First-principles data

Formula  Space group  Case  experiment  Functional  Remark  Formation energy [eV per atom]
rhombohedral MgHf2Pt4Zn  R-3m  -  -  OFR2  doubtful: it includes the strain energy of another functional's geometry  -0.94
monoclinic Sn2ReS3Se3  Cm  -  -  r²SCAN+SOC  doubtful: it includes the strain energy of another functional's geometry  -0.16
L10 TiRh  -  -  TiRh (phase not stated): formation enthalpy -143 kJ/mol (calorimetry at 1400 K, high-temperature mixing calorimetry)  PBEsol  -  -0.75
In3Ga2AsSb4  Imm2  -  -  r²SCAN+D3(BJ)  -  -0.21
monoclinic Si2GeC3  Cm  Cm order with 33% unlike pairs  -  r²SCAN  -  -0.12
Mn2NiGa3  P4/mmm  -  -  MACE-MPA-0 (machine-learned potential)  -  -0.22
monoclinic PbGe5  P21/m  -  -  MACE-MPA-0 (machine-learned potential)  -  0.12
tetragonal CdAl2Te4  P-42m  -  -  PET-OMAD-S (machine-learned potential)  -  -0.39